CCSD(T)//PBE0-D3(BJ) predicts that the gas-phase reaction LaCl2Br → LaCl2 + Br (remark: not checked against measurements) has a DH_298 (bond dissociation enthalpy) of 449.4 kJ/mol. DFT (r2SCAN) gives a Ga atom (neighbours O at 1.85, 1.89, 1.91 and 2.03 Å; H at 1.69 Å; nearest metal In at 2.95 Å; 1.69 Å from the defect) at an O vacancy holding one H (charge -1; as H on metal; the missing O was bonded to 3 In and 1 Ga; nearest metals Ga at 2.0 Å, In at 2.2 Å, In at 2.3 Å, In at 2.7 Å and In at 3.0 Å) in low-density amorphous InGaZnO4 (5.53 g/cm³) (remark: not checked against measurements; a learned potential made the glass; metals trap two of the electrons, and in HSE06 such forms are almost never as stable as charge +1; without the cell's charged background, about 0.2 eV higher per unit of positive charge; with the core hole its sign may differ) an initial-state chemical shift of the Ga 1s binding energy from its mean in the defect-free film of -0.10 eV and an initial-state ΔBE(Ga 1s) vs. the same atom without the defect of 0.26 eV. DFT (r2SCAN) predicts that an O atom (bonded to 1 In and 3 Zn; 2.98 Å from the defect) at an O vacancy (charge +2; the missing O was bonded to 2 In and 1 Zn; nearest metals In at 2.1 Å, Zn at 2.2 Å, In at 2.3 Å, Zn at 2.9 Å and In at 2.9 Å) in non-crystalline In-Zn oxide of metal composition In:Zn = 1:1 (remark: not checked against measurements; a learned potential made the glass; without the cell's charged background, about 0.2 eV higher per unit of positive charge; with the core hole its sign may differ) has an initial-state chemical shift of the O 1s binding energy from its mean in the defect-free film of 0.00 eV and an initial-state ΔBE(O 1s) vs. the same atom without the defect of 0.21 eV. harmonic transition-state theory on r²SCAN+rVV10//rev-vdW-DF2 gives the transfer of one O atom from adsorbed CH3C(O)2CHC(CH3)O to the Ru(0001) surface to leave adsorbed acetylacetonate (acac: acetylacetonate) (remark: the same calculation in rev-vdW-DF2 missed its lab check on barriers) a lg(k_fwd/s⁻¹) at 200 °C of 11.5, a lg(k_fwd/s⁻¹) at 300 °C of 11.9, a lg(k_fwd/s⁻¹) at 400 °C of 12.1 and a log10 kb (s⁻¹ per site, unit coverages) at 300 °C of 0.9.